Simulation summary

NbTa2O6 [P-3m1]
functional: MACE-MPA-0 (machine-learned potential)
remark: doubtful: it relaxed to a cell whose proportions differ from the given one's by over 8%
E_f: -2.52 eV per atom

LaLuSc2O6 [P-3m1]
functional: SevenNet-0 (machine-learned potential)
E_f: -3.55 eV per atom

HfTaSi2 [Pmmm]
functional: PBE
E_f: -0.33 eV per atom

Li2Ga5 [P4/mbm]
functional: PET-OMAD-S (machine-learned potential)
E_f: -0.19 eV per atom

NbN [P63mc]
functional: PBE
remark: doubtful: it includes the strain energy of another functional's geometry
E_f: -0.78 eV per atom
measured: NbN (ε, hexagonal, P63/mmc): formation enthalpy -236.6 kJ/mol, or -1.226 eV/atom

Na2NiVF7 [Imma]
functional: PBE+U
E_f: -2.94 eV per atom

ScNbSi4 [I4/mmm]
functional: MACE-MPA-0 (machine-learned potential)
E_f: -0.19 eV per atom

Tb5Ni2In4 [Pbam]
functional: PBE
E_f: -0.53 eV per atom

LaYTi2O6 [I-42m]
functional: PBEsol
E_f: -3.30 eV per atom

Hf2AlC3 [P-3m1]
functional: PBEsol
E_f: -0.43 eV per atom

HgZnGaBi2 [P2/m]
functional: PBE
E_f: 0.16 eV per atom

CoCu2Au3In6 [P2/m]
functional: PBE
E_f: -0.05 eV per atom

TaWN2 [Imm2]
functional: LAK
remark: doubtful: it includes the strain energy of another functional's geometry
E_f: -0.67 eV per atom

SnGe3SSe3 [Pm]
functional: rev-vdW-DF2
E_f: -0.33 eV per atom

CeB3C3 [R3m]
functional: PBEsol
E_f: -0.09 eV per atom

HfTaC2 [R-3m]
functional: PBE
E_f: -0.86 eV per atom

HfTiTe4 [Cmmm]
functional: TPSS
remark: doubtful: it includes the strain energy of another functional's geometry
E_f: -0.63 eV per atom

NiSnSb2 [R3m]
functional: LDA
E_f: 0.21 eV per atom

HgMg2STe2 [P3m1]
functional: PBEsol
E_f: -0.73 eV per atom

Zr2Si2SO7 [Cm]
functional: r²SCAN
E_f: -3.05 eV per atom

LaPtZnGa [R3m]
functional: r²SCAN
remark: doubtful: it includes the strain energy of another functional's geometry
E_f: -0.78 eV per atom

TaWSe4 [P-6m2]
functional: SCAN
remark: doubtful: it includes the strain energy of another functional's geometry
E_f: -0.66 eV per atom

CdHgZnTe3 [Cm]
functional: PBE
E_f: -0.35 eV per atom

CdZn4Se5 [I-4m2]
functional: PBE
E_f: -0.63 eV per atom